Computed values

Crystal	Symmetry	Case	Functional	Remark	Result
TiPd2O6	P-31m, No. 162	-	r2SCAN meta-GGA	-	volume per atom 10.4 A^3/atom
Al2O3 (aluminium oxide)	Pm, No. 6	neutral vacancy on the O sublattice (site 1 of 9), 30-atom cell, Al-rich	r2SCAN meta-GGA	-	ΔE_f 1.48 eV
LaAu6Si2	P4/mmm, No. 123	neutral La self-interstitial, 36-atom cell	DFT (PBEsol)	-	average DOS within approximately ±0.4 eV of the Fermi level 0.343 states/eV per atom
Sc6Se2TeS3	C2, No. 5	-	r2SCAN meta-GGA	-	calculated band gap 0.00 eV
BaZrO3 (BZO)	I4/mcm, No. 140	Y-on-Ba substitution, 1 in 8	DFT-LDA	doubtful: it includes the strain energy of another functional's geometry	ΔE_sub 1.22 eV
La2Ru2GeSi	P4mm, No. 99	neutral Ge antisite on the Si site, 24-atom cell	r2SCAN meta-GGA	-	average DOS within approximately ±0.4 eV of the Fermi level 0.657 states/eV per atom
spinel mercury chromium selenide	-	neutral Se antisite on the Hg site, 28-atom cell	r2SCAN meta-GGA	-	average DOS within approximately ±0.4 eV of the Fermi level 0.069 states/eV per atom; spin polarization around the Fermi energy 56.29 %; net magnetic moment of the simulation cell (spin only) 24 μ_B; largest single-site spin moment (m_max) 3.077 μ_B
AgVO3	P1	Au substituting for Ag (site 2 of 4), 1 in 8	vdW-DF-cx	doubtful: it includes the strain energy of another functional's geometry	ΔE_sub 1.40 eV